Calculated properties

Q: What does DFT-r2SCAN give for Li₂Sr₃Ni₇ intermetallic (R3̄m, #166) (treated as non-magnetic)?
A: The formation energy per atom is 0.07 eV atom⁻¹.

Task: estimate the DFT-PBE result for the cobalt titanium oxide Co₂TiO₄ (Imma, #74).
Answer: net magnetic moment μ 0.03 μ_B/atom